Simulation summary

## phenakite-type BeLi2F4
vdW-DF2 results
lattice constant a: 13.461 Å
lattice constant c: 9.007 Å
experiment: a = 13.19, c = 8.87 Å (H1_3 type)

## Pd3Si in Pnma
revPBE+D3 results
volume: 14 Å³/atom

## B2 TiCo in Pm-3m
rev-vdW-DF2 results
volume: 13 Å³/atom

## PbAlO4B in Pnma
HSEsol results
bulk modulus: 89 GPa